{"compound": "interstitial O near the a-HfO₂/a-In₂O₃ interface", "system": "1.7 Å into the amorphous HfO2 from interface 2, bonded to 2 In + 1 O at charge +2, bonded to 2 Hf + 1 In at charge -2, Fermi level at the VBM of amorphous In2O3, against O2 molecules", "method": "HSE", "remark": "one site in one model; the defect moves or rebonds away from this site; not converged with the cell's size; not checked against measurements", "formation energy of the -1 charge state [eV]": 3.07}
{"compound": "C2H5 adsorbed on Ru(0001) precovered with 0.6 cymene per nm²", "system": "1.59 nm² cell, cymene: p-cymene", "method": "RPBE//rev-vdW-DF2", "remark": "the same calculation in rev-vdW-DF2 missed its lab check on clean surfaces", "formation energy relative to CH₄(g) and H₂(g) [eV]": 1.75}
{"compound": "CHOH/Rh(100) adsorption system", "method": "RPBE//rev-vdW-DF2", "remark": "the same calculation in rev-vdW-DF2 missed its lab check", "formation energy E_f with respect to gaseous CH₄, H₂O and H₂ [eV]": 1.64}
{"compound": "CHCCHCHO/Pt(111) adsorption system", "method": "optB88-vdW//rev-vdW-DF2", "remark": "the same calculation in rev-vdW-DF2 missed its lab check", "formation energy E_f with respect to gaseous CH₄, H₂O and H₂ [eV]": 4.96}